First-principles data

When PtNiSi (P3m1) is calculated with r²SCAN+rVV10 (remark: doubtful: it includes the strain energy of another functional's geometry), the formation energy is -0.52 eV/atom.
When the cubic palladium ditelluride (111) surface (Pa-3, #205) (7.6-Å-thick slab) is calculated with HSE06 hybrid DFT, the calculated band gap is 0.00 eV. Measurements on bulk PdTe2 (C6, P-3m1) find a band gap of 0 eV (a metal, no gap).
We ran r2SCAN meta-GGA on triclinic AlIn3P2As2 (P1, #1) and found that its hole mass (harmonic mean over directions) is 0.186 m_e and its energy of mixing from In2PAs and Al2PAs in the Cm structure is 6.675 meV/atom.
We ran DFT (PBE) on a neutral Ga monovacancy (VGa) (site 3 of 4) in monoclinic InGa4P5 (Cm, #8) (30-atom supercell, elemental reference states) (remark: doubtful: it includes the strain energy of another functional's geometry) and found that its formation energy is 3.87 eV.
When trigonal Ge5SiC2 (P3m1, #156) is calculated with r²SCAN+D3(BJ), the density of states within about 0.2 eV of the Fermi level is 0.082 states/eV per atom.
When a two-dimensional crystal of 3R-niobium disulfide (N = 3 layers) is calculated with PBE+D3(BJ), the work function is 6.10 eV.
When the B2 VMn (110) surface (6.0-Å-thick slab) is calculated with DFT-LDA (remark: doubtful), the density of states within about 0.2 eV of the Fermi level is 1.179 states/eV per atom.
When cubic PdPt3 (Pm-3m, #221) is calculated with LAK (remark: doubtful), the density of states within about 0.4 eV of the Fermi level is 1.522 states/eV per atom and the energy of mixing from Pd and Pt in the Fm-3m structure is -30.95 meV/atom.
We ran non-SCC DFTB (tight binding) on orthorhombic Si2CN4 (Aea2, #41) and found that its volume is 11.8 Å³/atom.
We ran r2SCAN meta-GGA on the (001) surface of lautite (CuAsS) (10.7-Å-thick slab) (remark: doubtful: it includes the strain energy of another functional's geometry) and found that its surface energy is 1.06 J/m2.
When substitutional P on the Se site (PSe) (site 3 of 4) in trigonal HfZr2S2Se4 (P3m1, #156) (1/16 substitution) is calculated with PBE+D3(BJ), the substitution energy is 1.98 eV.
We ran SevenNet-l3i5 (machine-learned potential) on rhombohedral Zr3C2 (R-3c, #167) and found that its formation energy is -0.72 eV/atom.